{"compound": "Ca3B2C4N4", "space_group": "C2/m", "method": "r2SCAN+rVV10", "minimum optical vibrational frequency [1/cm]": 80, "ω_max(Γ) with LO–TO splitting [1/cm]": 2029, "combined spectral width of the hyperbolic regions [1/cm]": 364, "lowest IR-active phonon frequency [1/cm]": 127}